Calculated properties

Within r²SCAN, the 10 non-hydroxyl O atoms (those within 4 Å of the defect) at interstitial H (charge -1; as a hydroxyl; nearest metals Zn at 2.6 Å, Zn at 2.7 Å, In at 3.0 Å, Ga at 3.5 Å and In at 3.8 Å) in amorphous InGaZnO4 of low density (4.75 g/cm³) (remark: not checked against measurements; a learned potential made the glass; the structure isn't a minimum in HSE06; metals trap two of the electrons, and in HSE06 such forms are almost never as stable as charge +1; includes a lasting rearrangement of the glass; without the cell's charged background, about 0.2 eV higher per unit of positive charge) is found to have an average initial-state O 1s BE shift vs. the same atoms in the defect-free cell of 0.05 eV. The band of the antisymmetric Hf-Cl stretch of Cl bonded to Hf (one mode per cell) at the reacting site before the step O-HfCl3* + tBuOH → O-HfCl2(OtBu)* + HCl (earlier: HfCl4 binds at O-H and loses Cl as HCl) on α-cristobalite SiO2(101) surface with 4.9 single silanol groups per nm² (cell area 1.6 nm²) was studied in rev-vdW-DF2, where its mean bond length ⟨r⟩ of the stretching bonds equals 2.373 Å. the F_O defect in a-In-Ga-Zn-O with a cation ratio of In:Ga:Zn = 2:2:1 (in place of an O atom that had three In neighbors at 2.05, 2.07 and 2.14 Å, Fermi level at the bottom of the conduction band, with 1/2 F2 and 1/2 O2 as references) was studied in HSE06 (relaxed in HSE06) (remark: a learned potential made the glass; not checked against measurements; one site in one model), where its formation energy in charge state +1 equals -1.09 eV. Within PBE0-D3(BJ)/SMD//B3LYP-D4, B–N bond cleavage in B(NH2)2–NHB(NH2)2 (cluster model of BN) by aqueous acid hydrolysis with H3O⁺ (microsolvated by 3 extra waters, 1 mol/L etchant, associative route) (remark: this method missed its lab check; in ωB97M-V/SMD it lies below a neighboring minimum, so is no barrier from that side) is found to have a Gibbs free energy of the fourth transition state (H transfer) relative to the separated reactants at 25 °C of -36.2 kJ mol⁻¹ and a ΔG(TS5) vs. separated reactants (H transfer, 25 °C) of -38.7 kJ mol⁻¹. A vacancy on the As sublattice (V_As) in zincblende aluminum arsenide (μ_tot(q = +2) = 1 μB, μ_tot(q = +1) = 0 μB) was studied in HISS + one-dimensional multiphonon theory with HSE06 coupling (remark: one charge is never the lowest (negative U); other routes probably dominate; such values missed their lab check badly, and real capture can be far faster), where its hole capture cross section by direct multiphonon emission at room temperature for the defect in charge state +1 equals 1e-20 cm². Within PBEsol ΔSCF on HSE06 geometries, a Ge atom (bonded to 3 Si at 2.40 to 2.69 Å and 1 Ge at 2.45 Å; 3.5 Å from the defect's centre; 4.7 Å into the Si0.5Ge0.5 from the interface) at a Ge vacancy (charge -2; 2.1 Å into the Si0.5Ge0.5 from the interface) in a stack of coherent Si0.5Ge0.5/Si(001) heterostructure with Si0.5Ge0.5 strained to the substrate (remark: atoms' shifts narrowly missed their lab check; one small model of the interface) is found to have a Ge 2p BE shift (reference: mean line position inside defect-free Si0.5Ge0.5) of -0.77 eV, an initial-state contribution to the Ge 2p core-level shift relative to the mean line position inside defect-free Si0.5Ge0.5 of -0.69 eV and a core-hole screening term in the germanium 2p photoemission shift from the mean line inside the Si0.5Ge0.5 before the defect is introduced of -0.08 eV. Within G0W0@ωB97X-D3(BJ)//ωB97X-D3(BJ), gaseous CuBr2 (name: copper dibromide) (remark: not checked against measurements) is found to have a binding energy of occupied level 7 counted down from the HOMO, degenerate levels counted once of 11.7 eV, a binding energy of occupied level 8 counted down from the HOMO, degenerate levels counted once of 12.0 eV, a binding energy of occupied level 9 counted down from the HOMO, degenerate levels counted once of 12.0 eV, a binding energy of occupied level 10 counted down from the HOMO, degenerate levels counted once of 13.1 eV, a binding energy of occupied level 11 counted down from the HOMO, degenerate levels counted once of 13.5 eV and a binding energy of occupied level 12 counted down from the HOMO, degenerate levels counted once of 13.6 eV. Na diffusion via vacancies in zirconium carbide [Fm-3m] (substitutional on the Zr site, paired with a Zr vacancy, chemical potentials limited by the elemental phases or spontaneous vacancy formation, competing compounds neglected) was studied in PBEsol on r²SCAN geometries (remark: the same calculation in r2SCAN missed its lab check; diffusion in real samples may be far faster), where its activation energy of diffusion with equilibrium vacancies, Zr-rich equals 9.99 eV and its activation energy of diffusion with equilibrium vacancies, C-rich equals 9.02 eV. V_O+H near the interface of the Hf0.5Zr0.5O2/SiO2/Si(001) stack (0.1 Å into a-Hf0.5Zr0.5O2 from interface 2 (first SiO2-Hf0.5Zr0.5O2 interface)) was studied in r²SCAN (remark: one site in one model; one charge is only metastable; the passivant doesn't stay bonded at the defect; includes a wider rearrangement of the stack; its depth differs with its charge; the same calculation in HSE06 missed its lab check), where its (+1/0) charge transition level above the Si VBM equals 1.44 eV, its (+1/-1) charge transition level above the Si VBM equals 1.19 eV and its (0/-1) charge transition level above the Si VBM equals 0.93 eV. Within DD-r²SCAN, a vacancy on the As sublattice next to C on the As site (V_As–C_As) in zincblende gallium arsenide [F-43m] (N↑ − N↓ equivalent to 0 μB at q = 0 and 1 μB at q = -1, higher-lying local minimum at q = 0) (remark: one charge is never the lowest (negative U); such values missed their lab check) is found to have a lattice relaxation energy in charge state 0, starting from the relaxed structure of charge state -1 of 0.38 eV, a HR factor, q = 0, starting at the q = -1 geometry of 31, a ħω_eff, charge state q = 0, along the 0/-1 configuration coordinate of 12 meV, a lattice relaxation energy in charge state -1, starting from the relaxed structure of charge state 0 of 0.47 eV, a HR factor, q = -1, starting at the q = 0 geometry of 37 and a ħω_eff, charge state q = -1, along the 0/-1 configuration coordinate of 13 meV. Within PBEsol on HSE06 geometries, N on the O site next to N on the O site (N_O–N_O) in θ-alumina (charge +1, spin 1/2, on the O site with 3 Al at a mean 1.79 Å and the O site with 3 Al at a mean 1.79 Å, about C2h symmetry, nucleus: Al with 4 O at 1.75 to 1.80 Å, 4.56 Å from the atom with the most spin, mean of 4 alike) (remark: this charge is never the stable one) is found to have a ²⁷Al nuclear quadrupole coupling constant (NQCC) of 5.93 MHz and a Voronoi spin population of the atom of 0.001 electrons. Within RPBE//rev-vdW-DF2, the reaction HCOOH* → HCO* + OH* on Ru(10-15) precovered with 2.2 tmm per nm² (1.35 nm² cell, tmm: trimethylenemethane) (remark: the layer has a lower arrangement that the search missed; counts from the reactant's rearranged layer; the search may have missed a lower arrangement of the layer) is found to have a coverage-induced shift of the transition-state energy from its clean-surface value, both relative to the gas phase of 0.09 eV.